Computed values

AlIn5P4Sb2 (P3m1, no. 156)
functional: DFT (r2SCAN)
volume per atom: 28 Å3/atom

ordered SnSSe0.5Te0.5 (P3m1, no. 156)
functional: r²SCAN+rVV10
formation enthalpy: -0.4 eV atom⁻¹

ZnGa2Te4 (zinc gallium telluride) (P-42m, no. 111)
functional: r²SCAN50
computed band gap: 3.6 eV
measured: ZnGa2Te4 (phase not stated): band gap = 1.35 eV (298 K, structure uncertain)

As2BrCClSr2 (Cm, no. 8), -1% uniaxial strain along [010]
functional: DFT (r2SCAN)
E_strain: 0.180 meV atom⁻¹
uniaxial tensile stress (negative in compression): -0.196 GPa